Computed values

Within LDA, wurtzite-type AlN with boron substituted on 4.17% of the cation sites (zero pressure, one Al₄₆B₂N₄₈ SQS, single-domain state) (remark: not checked against measurements) is found to have a stress-form piezoelectric constant (e33) of 1.62 C m⁻², a stress-form piezoelectric constant (e31) of -0.65 C m⁻², a stress-form piezoelectric constant (e15) of -0.33 C m⁻² and an e31,f of -1.14 C m⁻².
an isolated pair of neutral Na and Cu atoms (lowest electronic state found) was studied in scalar-relativistic r2SCAN, where its E_HOMO at R = 0.15 Å equals -2.95 eV, its E_HOMO at R = 0.2 Å equals -3.28 eV, its E_HOMO at R = 0.25 Å equals -3.31 eV, its E_HOMO at R = 0.3 Å equals -5.37 eV, its E_HOMO at R = 0.35 Å equals -5.03 eV and its E_HOMO at R = 0.4 Å equals -4.61 eV.
Within ωB97M-V//ωB97X-D3(BJ), the gas-phase reaction CoCl(OH)⁻ → Co(OH)⁻ + Cl (remark: not checked against measurements) is found to have a ΔE of dissociation at 0 K of 5.23 eV.
Within optB88-vdW//rev-vdW-DF2, Ti(cyclo[CCHCHCHCHCH]) adsorbed on Al-terminated γ-TiAl(110) (remark: the same calculation in rev-vdW-DF2 missed its lab check) is found to have a ΔE_f (vs. Ti(s), CH₄(g), H₂(g)) of 5.38 eV.
Within r2SCAN+rVV10, the reaction Ni* + PMe3(g) → Ni(PMe3)* at a top Ni atom (originally bonded to 5 Cl) on NiCl2(10-14) (1.44 nm² cell) (remark: not checked against measurements) is found to have a ΔE of ligand uptake of -1.64 eV.
tetragonal (P42/nmc) ZrO₂ with uncompensated O vacancies on 1.56% of the O sites (lattice-matched to the (001) plane of the polar phase at -2% biaxial strain, in its own lowest-energy orientation, Zr₃₂O₆₃ supercell) was studied in r2SCAN+rVV10 (remark: not checked against measurements), where its computed E_g (counting any defect levels) equals 1.6 eV.
A C atom (in C6H5CoO; bonded to O and Co, and to 3 Mo of the surface) of the adsorbed product of the step CoCp(CO)2 → Co(C5H5)(CO)* + CO* on adsorbate-free Mo (110) facet (at a coverage of 0.89/nm²) was studied in RPBE ΔSCF on r2SCAN+rVV10 geometries (remark: not checked against measurements; the product may have lower forms), where its C 1s BE shift with respect to C bonded to O and Co in CoCp(CO)2 vapor, with the adsorbate-free surface's WF added equals -3.62 eV.
Mn at the coincidence interface of Cu(111) with W(110) (one solute atom per 1.11 nm², matched at 10:8 surface cells, rotated by 5.3°, W strained by -0.3% and -2.3%) was studied in r²SCAN (remark: not checked against measurements; an idealized interface, with no sites tried inside the W), where its segregation energy at the most stable site, relative to a substitutional site in bulk Cu (negative = favorable segregation) equals -0.14 eV.
the electron-induced dipolar dissociation of gaseous MoO₂HCl into H⁻ and MoO₂Cl⁺ was studied in ωB97M-V//ωB97X-D3(BJ) (remark: not checked against measurements), where its 0 K thermochemical limit for the reaction equals 11.59 eV.
Within ωB97M-V//r2SCAN+rVV10, the ligand transfer F* + AlCl(CH3)2 → Cl* + AlF(CH3)2, which hands Cl to a top Si atom (originally bonded to 3 O and 1 F) on F-covered α-cristobalite SiO₂(101), 4.9 F per nm² (1.63 nm² supercell) (remark: not checked against measurements) is found to have a ΔE_ads before reaction (negative if bound) of -0.60 eV and an overall reaction energy, separated reactants to separated products of 0.29 eV.
Within r2SCAN+rVV10, a parallel bilayer of PtSe2 sliding from AbC AbC to AbC BcA stacking (atomic planes listed from the bottom, A/B/C for anions and a/b/c for cations) (remark: not checked against measurements) is found to have an interlayer binding energy (in AbC AbC stacking) of 20.04 meV/Å², a sliding barrier (out of AbC AbC stacking) of 31.52 meV per unit cell, a sliding barrier per area (out of AbC AbC stacking) of 2.677 meV/Å², a sliding barrier (out of AbC BcA stacking) of 13.49 meV per unit cell and a peak interlayer shear stress (out of AbC AbC stacking) of 645 MPa.
The reaction F* + aniline → NHPh* + HF on amorphous HfO₂ bearing 6.7 fluorine atoms per square nanometer (surface cell area 1.19 nm²) was studied in r2SCAN+rVV10 (remark: this method missed its lab check on barriers; one patch of a glass that a learned potential made; the slab has a lower form), where its transition-state level, with the zero of energy at the separated reactants equals 0.50 eV.
interstitial H at the (211) twin boundary in C11b WSi₂ (one impurity atom per 0.85 nm²) was studied in GGA-PBEsol (remark: not checked against measurements), where its Rice-Wang embrittlement energy per solute atom, signed negative for embrittlers and positive for cohesion enhancers, solute at its lowest-energy site on either fracture surface equals -1.09 eV.
P21/c monoclinic ZrO₂ with cation-site Al (12.5%) and anion-site F (6.25%) (zero pressure, one Zr₂₈Al₄O₆₀F₄ SQS) was studied in GGA-PBEsol (remark: not checked against measurements), where its ε_∞ (mean) equals 4.95.
Within GGA-PBEsol, the open step along [11-2] on the (111) surface of Rh (Fm-3m) (unreconstructed, one layer high, from the vicinal (465) surface with terraces 13.3 Å wide) (remark: such dipoles came out smaller than the few measured ones) is found to have a step dipole moment per repeat unit (positive when it reduces the work function) of 0.369 D.
Within r2SCAN on r2SCAN+rVV10 geometries, an O atom (in HO2; bonded to O, and to 2 Zr of the surface; accepting an H bond from O) of reacted H2O2 (split into HO2 (on Zr) and H (on O)) on hydroxylated monoclinic ZrO₂ (1̄11) facet with 4.5 μ-OH groups per nm² (at a coverage of 0.75/nm²) (remark: other products may be lower; less sure, as electrons probably drifted into a level that the hole pulls down) is found to have a final-state Bader charge of O, including the core-hole charge of -0.37 e and a Bader electron gain ΔN of the adsorbate in response to core ionization (overestimates the transferred charge) of 0.40.
Within ωB97X-D3(BJ), gaseous PH2Ph (name: phenylphosphine) is found to have a Hirshfeld charge q(P) of 0.06 e, a Hirshfeld charge q per single-atom H ligand on the central P of -0.01 e and a Hirshfeld charge on the phenyl ligand of -0.04 e.
Within B2GP-PLYP-D3(BJ)//ωB97X-D3(BJ), gaseous c-C4H6F2 (name: 1,1-difluorocyclobutane) is found to have a vertical ionization energy of 11.38 eV and an adiabatic ionisation energy of 10.14 eV.
Within LDA, rutile TiO₂ with 2 Ti replaced by Y and 2 O by F in a supercell of 8 formula units (energetically most favorable arrangement found, stress-free (P1), referred to the ideal rutile cell with a ≤ b) (remark: the same calculation in r2SCAN+rVV10 missed its lab check; the rutile cell is partly reconstructed; undoped rutile TiO2 comes out much too soft) is found to have a polar soft-mode frequency ω_SM along a of 210 cm-1, a b-axis soft-mode frequency of 243 cm-1, a soft-mode frequency (E ∥ c) of 100 cm-1, a soft-mode fraction of the ionic dielectric constant along a of 0.09, a fractional soft-mode contribution to ε_ion along b of 0.11 and a fractional soft-mode contribution to ε_ion along c of 0.20.
Within r2SCAN+rVV10, polar orthorhombic (Pca21) ZrO2 with Sr on 3.12% of the cation sites and compensating vacancies on 1.56% of the O sites ((001) film at +3% biaxial strain, one quasi-random Zr31SrO63 cell, uniform polarization reversal through the tetragonal structure) (remark: not checked against measurements; the tetragonal structure is no minimum here, so the path may pass by others) is found to have an energy difference between the reversed and initial states at fixed dopant positions of 15.8 meV per formula unit and a spontaneous polarisation along c, taken as half the switched charge of 35.2 μC cm⁻².
H diffusing interstitially in ZnTe (No. 216) (path: the lowest for long-range travel, charge +1) was studied in GGA-PBEsol (remark: not checked against measurements), where its diffusion barrier equals 0.32 eV.
An O atom (neighbours Ga at 1.86 Å (which has 5 O), Zn at 1.96 Å (4 O), In at 2.02 Å (5 O); 2.5 Å from the defect) at interstitial H (charge -1; as H on metal; nearest metals Zn at 1.7 Å, Zn at 1.7 Å, In at 2.7 Å, In at 3.2 Å and Zn at 3.4 Å) in amorphous phase of In-Ga-Zn-O with 2:1:2 cation stoichiometry was studied in LAK ΔSCF on r2SCAN geometries (remark: not checked against measurements; a learned potential made the glass; usually not the lowest form at this charge; without the cell's charged background, about 0.2 eV higher per unit of positive charge), where its O 1s core-level shift (CLS) from the mean O binding energy in the pristine film equals -0.86 eV.
Within ωB97M-V/SMD//B3LYP-D4, the aqueous cleavage of the Si-O bond of Si(OSi(OH)3)2(OH)-OSi(OH)3 (a cluster model of SiO2) by acid hydrolysis with H3O⁺ (3 additional explicit water molecules, 1 M etchant, associative mechanism) (remark: this method missed its lab check; probably too high, as the hydronium must stay beside the bond) is found to have a Gibbs free energy barrier at 25 °C (largest rise from the reactants or any preceding minimum) of 92.9 kJ/mol, a log10 of the pseudo-first-order Eyring rate constant per bond in s⁻¹ at 25 °C and 1 mol/L etchant of -3.5 and an Eyring log(k_2/M⁻¹ s⁻¹) per bond at 25 °C and infinite dilution of -3.5.
gaseous CF3CN (name: trifluoroacetonitrile) was studied in r2SCAN-D4//ωB97X-D3(BJ) (remark: this method's mean absolute error is over its lab check's limit), where its vertical ionization energy equals 13.72 eV and its electron affinity E(optimized neutral) − E(optimized anion) equals 0.26 eV.